First-principles data

Sr4Zn(101) surface (I4/m, tetragonal) (14.9 Å film) was studied in r2SCAN meta-GGA, where its mean nearest-neighbour distance equals 3.274 angstrom, its geometric slab thickness excluding atomic radii equals 14.58 angstrom and its smallest interatomic separation equals 3.182 angstrom.
Within r2SCAN meta-GGA, pyrite-type RhO2(001) surface (14.4 Å film) is found to have a mean nearest-neighbour distance of 1.950 angstrom, a geometric slab thickness excluding atomic radii of 13.47 angstrom and a smallest interatomic separation of 1.879 angstrom.
Within r2SCAN meta-GGA, Ge6SiC(11-20) surface (R3m, rhombohedral) (5.7 Å film) is found to have a mean nearest-neighbour distance of 2.237 angstrom, a geometric slab thickness excluding atomic radii of 4.853 angstrom and a smallest interatomic separation of 1.550 angstrom.
Within r2SCAN meta-GGA, BaPtZn3(010) surface (Cmc2_1, orthorhombic) (18.0 Å film) is found to have a mean nearest-neighbour distance of 2.679 angstrom and a smallest interatomic separation of 2.480 angstrom.
Within r2SCAN meta-GGA, ZrTaC2(010) surface (Pmmn, orthorhombic) (4.6 Å film) is found to have a mean nearest-neighbour distance of 2.181 angstrom, a geometric slab thickness excluding atomic radii of 2.318 angstrom and a smallest interatomic separation of 2.102 angstrom.
Within DFT (PBEsol), RuCo2Al(110) surface (Fm-3m, cubic) (6.1 Å film) is found to have a mean nearest-neighbour distance of 2.445 angstrom, a geometric slab thickness excluding atomic radii of 4.237 angstrom and a smallest interatomic separation of 2.388 angstrom.
Within DFT (PBEsol), a (10-11) film of HfB2 (about 15 Å thick, with V for the outermost Hf) is found to have a mean nearest-neighbour distance of 1.990 angstrom, a vertical height h between the lowest and highest atoms of 13.16 angstrom and a first-neighbor distance from a substitutional site to the film's host atoms of 2.230 angstrom.
Within r2SCAN meta-GGA, Hf6ZnSn2(10-10) surface (P-62m, hexagonal) (19.8 Å film) is found to have a mean nearest-neighbour distance of 2.830 angstrom, a geometric slab thickness excluding atomic radii of 18.06 angstrom and a smallest interatomic separation of 2.651 angstrom.
K2CN2(100) surface (C2/m, monoclinic) (5.4 Å film) was studied in HSE06 hybrid DFT, where its mean nearest-neighbour distance equals 1.878 angstrom, its geometric slab thickness excluding atomic radii equals 3.102 angstrom and its smallest interatomic separation equals 1.234 angstrom.
ordered In0.25Ga0.75P0.25Sb0.75(010) surface (P1, triclinic) (6.4 Å film) was studied in r2SCAN meta-GGA, where its mean nearest-neighbour distance equals 2.529 angstrom, its geometric slab thickness excluding atomic radii equals 5.104 angstrom and its smallest interatomic separation equals 2.334 angstrom.
MgLa2Co2(100) surface (P4/mbm, tetragonal) (10.9 Å film) was studied in r2SCAN meta-GGA, where its mean nearest-neighbour distance equals 2.515 angstrom, its geometric slab thickness excluding atomic radii equals 9.368 angstrom and its smallest interatomic separation equals 2.288 angstrom.
ordered ZnSe0.6Te0.4(11-20) surface (R3m, rhombohedral) (8.2 Å film) was studied in HSE06 hybrid DFT, where its mean nearest-neighbour distance equals 2.474 angstrom, its geometric slab thickness excluding atomic radii equals 7.088 angstrom and its smallest interatomic separation equals 2.400 angstrom.